Q: What does GGA-PBEsol give for Ag$_{4}$ScY [Cmmm]?
A: The DOS within ~0.2 eV of E$_{F}$ is 0.412 states/eV per atom, the Hill shear modulus is 36.66 GPa, the aggregate Young's modulus Y (VRH) is 97.53 GPa, the Hill-averaged Poisson ratio is 0.330, the aggregate compressional wave velocity V$_{P}$ is 4.221 km/s and the speed of sound (shear waves, polycrystal) is 2.125 km/s.

Q: What does N12-SX give for Hg$_{4}$MgSeTe$_{4}$(010) [Imm2] (slab thickness = 9.1 Å) (remark: doubtful: the cells may differ in a second way, such as a distortion that only some of them made, so their differences needn't come from the stated change)?
A: The ionization energy is 5.23 eV.

Task: estimate the GGA-PBEsol result for Sc$_\text{Pt}$ (next to 3 Pt and 3 Te) in mitrofanovite Pt$_{3}$Te$_{4}$ (1 out of 12).
Answer: DOS within ~0.4 eV of E$_{F}$ 0.394 states/eV per atom

Task: estimate the PET-OMAD-S (machine-learned potential) result for Ag$_{2}$Ca$_{3}$Ga [P4/mmm].
Answer: Hill shear modulus 20.59 GPa, aggregate Young's modulus Y (VRH) 52.69 GPa, C$_{11}$ 55.96 GPa, C$_{12}$ 29.89 GPa, C$_{13}$ 32.09 GPa and C$_{33}$ 58.70 GPa

Q: What does HSEsol+SOC give for Co$_{2}$MgZr(110) [Fm$\bar{3}$m] (slab thickness = 6.5 Å)?
A: The computed E$_{g}$ is 0.00 eV.

Task: estimate the PET-OMat-S (machine-learned potential) result for AgMgY$_{2}$ [P4/mmm].
Answer: Hill shear modulus 24.65 GPa, aggregate Young's modulus Y (VRH) 63.42 GPa, C$_{11}$ 77.45 GPa, C$_{12}$ 41.33 GPa, C$_{13}$ 38.89 GPa and C$_{33}$ 58.09 GPa

Q: What does r²SCAN give for neutral V$_\text{Pt}$ (next to 2 Hf and 10 Pt) in HfPt$_{8}$ [I4/mmm] (simulation box of 27 atoms)?
A: The average nearest-neighbor outward relaxation at the defect site is -0.055 Å and the largest host-atom relaxation distance is 0.061 Å.

Task: estimate the HSE result for a neutral V interstitial in VZn3Ga3 [R-3m] (28-atom cell, from the pure elements) (remark: doubtful: it includes the strain energy of another functional's geometry).
Answer: ΔE$_{f}$ 0.13 eV

Task: estimate the PET-OMat-S (machine-learned potential) result for Sn$_\text{Mn}$ in Br$_{5}$Li$_{2}$Mn [Cm] (1 out of 4).
Answer: substitution energy 0.31 eV

Task: estimate the r²SCAN result for CN$_{4}$NbTi$_{4}$(001) [I4/mmm] (slab thickness = 10.6 Å).
Answer: DOS within ~0.2 eV of E$_{F}$ 0.423 states/eV per atom

Q: What does r2SCAN+rVV10 give for CoPd$_{2}$(001) [I4/mmm] (slab thickness = 11.1 Å)?
A: The DOS within ~0.2 eV of E$_{F}$ is 0.669 states/eV per atom, the spin polarization ratio near the Fermi energy is -51.07 % and the largest atomic spin magnetic moment is 2.253 μ_B.

Q: What does r²SCAN give for CsInP$_{2}$Zn(100) [C2/m] (slab thickness = 13.3 Å)?
A: The conduction band minimum below the vacuum level is 2.75 eV.